Computed values

Compound & Symmetry & Case & Method & Remark & Result \\
\hline
CaRh3InGe & P-6m2 & - & GGA-PBEsol & - & resistivity times mean free path, ρλ (along c) 5.314 10⁻¹⁶ Ω m²; Poisson's ratio (Hill average) 0.326; longitudinal speed of sound in a polycrystal 4.952 km/s; transverse speed of sound in a polycrystal 2.517 km/s; elastic Debye temperature 319.3 K \\
CaZnPtGe2 & I-4m2, #119 & - & GGA-PBEsol & - & resistivity times mean free path, ρλ (along c) 13.87 10⁻¹⁶ Ω m² \\
NiAuIn4 & P4/mmm & - & r²SCAN & - & resistivity times mean free path, ρλ (along c) 12.08 10⁻¹⁶ Ω m² \\
TiNiSn (titanium nickel stannide) & P6_3/mmc, #194 & - & GGA-PBEsol & - & resistivity times mean free path, ρλ (along c) 4.070 10⁻¹⁶ Ω m² \\
SrAuSi & I-4m2, #119 & - & r²SCAN & - & resistivity times mean free path, ρλ (along c) 24.95 10⁻¹⁶ Ω m² \\
IrO2 & P42/mnm & - & r²SCAN & - & resistivity times mean free path, ρλ (along c) 16.04 10⁻¹⁶ Ω m² \\
Mg4CuGa & I422, #97 & - & r²SCAN & - & resistivity times mean free path, ρλ (along c) 12.34 10⁻¹⁶ Ω m² \\
CaPtCu4 & P-6m2, #187 & - & r²SCAN & - & resistivity times mean free path, ρλ (along c) 12.96 10⁻¹⁶ Ω m² \\
RuCu & P4mm, #99 & - & r²SCAN & - & resistivity times mean free path, ρλ (along c) 19.90 10⁻¹⁶ Ω m² \\
CuAl4Si & R-3m & - & r²SCAN & - & resistivity times mean free path, ρλ (along c) 21.32 10⁻¹⁶ Ω m² \\
MgCaRh2Ge2 & P4mm, #99 & - & r²SCAN & - & resistivity times mean free path, ρλ (along c) 20.32 10⁻¹⁶ Ω m² \\
BaCuGaSn2 & I4mm, #107 & keeping the BaPtGaSn2 lattice & r²SCAN & - & resistivity times mean free path, ρλ (along c) 28.68 10⁻¹⁶ Ω m² \\
AlRh & I4_1/amd, #141 & keeping the AlCu lattice & SG4 & doubtful & resistivity times mean free path, ρλ (along c) 7.228 10⁻¹⁶ Ω m² \\
LaLiAuAg & R3m, #160 & keeping the LaPdAuAg lattice & r²SCAN & doubtful: two programs disagree under PBEsol & resistivity times mean free path, ρλ (along c) 21.54 10⁻¹⁶ Ω m² \\
MgLuPt2Al2 & P-3m1, #164 & - & r²SCAN & - & resistivity times mean free path, ρλ (along c) 11.22 10⁻¹⁶ Ω m² \\
Ti4GaSi & I422, #97 & - & r²SCAN & - & resistivity times mean free path, ρλ (along c) 8.016 10⁻¹⁶ Ω m² \\
SrNi2Si2 & I4/mmm, #139 & - & r²SCAN & - & resistivity times mean free path, ρλ (along c) 13.63 10⁻¹⁶ Ω m² \\
TiTaHfRu3 & P3m1, #156 & keeping the TiTaNbRu3 lattice & r²SCAN & - & resistivity times mean free path, ρλ (along c) 12.78 10⁻¹⁶ Ω m² \\
hexagonal molybdenum monophosphide & - & - & GGA-PBEsol & - & resistivity times mean free path, ρλ (along c) 8.947 10⁻¹⁶ Ω m² \\
SrAuZn2Ga & I4mm, #107 & - & r²SCAN & - & resistivity times mean free path, ρλ (along c) 15.86 10⁻¹⁶ Ω m² \\
RbIn4 & I4/mmm, #139 & - & GGA-PBEsol & - & resistivity times mean free path, ρλ (along c) 50.17 10⁻¹⁶ Ω m² \\
Nb2WC2 & R3m, #160 & - & r²SCAN+SOC & - & resistivity times mean free path, ρλ (along c) 7.176 10⁻¹⁶ Ω m² \\
HfAlSe & P4/nmm, #129 & - & r²SCAN & - & resistivity times mean free path, ρλ (along c) 69.17 10⁻¹⁶ Ω m² \\
LaCuAl3 & I4mm, #107 & - & GGA-PBEsol & - & resistivity times mean free path, ρλ (along c) 23.83 10⁻¹⁶ Ω m² \\